DFT results

[r2SCAN+rVV10] Li4CdP2 (R3m): D_calc = 3.12 g/cm³, E_compound − E_competing phases = 7 meV/atom, E_coh per atom = 2.81 eV atom⁻¹
[r2SCAN meta-GGA] PdBe4Zn (P6_3mc): D_calc = 5.93 g/cm³, E_compound − E_competing phases = 17 meV/atom, E_coh per atom = 3.77 eV atom⁻¹, DOS at EF = 0.14 per eV per atom
[DFT (PBEsol)] La2YGa2 (P4/mbm): D_calc = 6.15 g/cm³, DOS at EF = 1.11 per eV per atom
[r2SCAN+rVV10] Sn2OF2 (P2_1/m): D_calc = 5.94 g/cm³, E_compound − E_competing phases = 18 meV/atom, E_coh per atom = 4.34 eV atom⁻¹; vs expt.: Sn2OF2 (C2/m): density 5.11 g/cm³ (single crystal, measured density)
[r2SCAN+rVV10] Li6PdPt2 (P6/mmm): D_calc = 7.45 g/cm³, E_compound − E_competing phases = 3 meV/atom, E_coh per atom = 3.38 eV atom⁻¹, DOS at EF = 0.22 per eV per atom
[r2SCAN+rVV10] KCd4As3 (R-3m): D_calc = 5.73 g/cm³, E_compound − E_competing phases = -27 meV/atom, E_coh per atom = 2.26 eV atom⁻¹, DOS at EF = 0.01 per eV per atom
[r2SCAN meta-GGA] Nd2VO4(PO4) (Pc): D_calc = 5.37 g/cm³, E_compound − E_competing phases = 22 meV/atom
[r2SCAN+rVV10] NaAgTe (Pnma): D_calc = 5.80 g/cm³, E_compound − E_competing phases = -31 meV/atom, E_coh per atom = 2.90 eV atom⁻¹
[r2SCAN meta-GGA] Rh2IrSn3 (Amm2): D_calc = 10.64 g/cm³, E_compound − E_competing phases = -1 meV/atom, E_coh per atom = 5.04 eV atom⁻¹, DOS at EF = 0.21 per eV per atom
[r2SCAN+rVV10] αII-VO(PO4): D_calc = 3.41 g/cm³, E_coh per atom = 5.70 eV atom⁻¹
[DFT (PBEsol)] LaB2C4 (Cc): D_calc = 4.18 g/cm³, DOS at EF = 0.14 per eV per atom
[r2SCAN meta-GGA] SiOS (I212121): D_calc = 2.28 g/cm³, E_compound − E_competing phases = 110 meV/atom, E_coh per atom = 5.27 eV atom⁻¹
[r2SCAN meta-GGA] PbHfF6 (Fm-3m): D_calc = 4.68 g/cm³, E_compound − E_competing phases = 61 meV/atom, E_coh per atom = 5.29 eV atom⁻¹
[r2SCAN meta-GGA] Na2TiMoO6 (R3): D_calc = 4.21 g/cm³, E_compound − E_competing phases = 53 meV/atom, E_coh per atom = 5.46 eV atom⁻¹
[r2SCAN+rVV10] Sn3Te2Br2 (R-3m): D_calc = 5.60 g/cm³, E_compound − E_competing phases = 41 meV/atom, E_coh per atom = 3.10 eV atom⁻¹
[r2SCAN meta-GGA] α-ZnP2O6: D_calc = 3.62 g/cm³, E_compound − E_competing phases = -37 meV/atom, E_coh per atom = 5.03 eV atom⁻¹; vs expt.: ZnP2O6 (amorphous): density 2.88 g/cm³ (melt-quenched glass)
[r2SCAN meta-GGA] LiPd (I41/amd): D_calc = 6.84 g/cm³, E_compound − E_competing phases = 84 meV/atom, E_coh per atom = 3.17 eV atom⁻¹, DOS at EF = 0.35 per eV per atom
[r2SCAN+rVV10] NbC2O4 (Amm2): D_calc = 2.78 g/cm³, E_coh per atom = 6.41 eV atom⁻¹
[r2SCAN+D4] Nb2NF7 (C2/m): D_calc = 3.59 g/cm³, E_compound − E_competing phases = 19 meV/atom
[r2SCAN meta-GGA] AgTeS (Pmn21): D_calc = 6.04 g/cm³, E_coh per atom = 2.74 eV atom⁻¹, DOS at EF = 0.481 per eV per atom
[r2SCAN meta-GGA] YZr2 (Cmcm): D_calc = 5.73 g/cm³, E_coh per atom = 5.09 eV atom⁻¹, DOS at EF = 0.871 per eV per atom
[r2SCAN meta-GGA] LaTiNbO6 (Cc): D_calc = 5.25 g/cm³, E_compound − E_competing phases = 20 meV/atom, E_coh per atom = 6.94 eV atom⁻¹
[r2SCAN+rVV10] Rb2Au3Zn3 (P3m1): D_calc = 7.38 g/cm³, E_compound − E_competing phases = 35 meV/atom, E_coh per atom = 2.48 eV atom⁻¹, DOS at EF = 0.27 per eV per atom
[r2SCAN meta-GGA] PbHgSeCl2 (Cmcm): D_calc = 6.80 g/cm³, E_compound − E_competing phases = 42 meV/atom, E_coh per atom = 2.58 eV atom⁻¹
[r2SCAN meta-GGA] Sr2MgSi2 (P4/mbm): D_calc = 3.14 g/cm³, E_coh per atom = 3.30 eV atom⁻¹, DOS at EF = 0.525 per eV per atom
[r2SCAN+D4] PtTeSe (P-3m1): D_calc = 9.52 g/cm³, E_compound − E_competing phases = 34 meV/atom, DOS at EF = 0.32 per eV per atom
[r2SCAN meta-GGA] BaH2S2 (R-3m): D_calc = 3.07 g/cm³, E_compound − E_competing phases = 69 meV/atom, E_coh per atom = 3.56 eV atom⁻¹
[r2SCAN meta-GGA] LiZn2GaO4 (Pc): D_calc = 5.02 g/cm³, E_compound − E_competing phases = 2 meV/atom, E_coh per atom = 4.27 eV atom⁻¹
[r2SCAN+rVV10] Rb2KPtGe4 (Pmmn): D_calc = 4.70 g/cm³, E_coh per atom = 3.42 eV atom⁻¹, DOS at EF = 0.173 per eV per atom
[r2SCAN meta-GGA] NaAlTe2 (I4/mcm): D_calc = 4.31 g/cm³, E_compound − E_competing phases = 12 meV/atom, E_coh per atom = 3.13 eV atom⁻¹
[r2SCAN+rVV10] Tl-1212 TlSr2CaCu2O7: D_calc = 6.54 g/cm³, E_compound − E_competing phases = 5 meV/atom, E_coh per atom = 4.76 eV atom⁻¹, DOS at EF = 0.14 per eV per atom
[r2SCAN+D4] HgCdO2 (C2/m): D_calc = 9.29 g/cm³, E_compound − E_competing phases = -15 meV/atom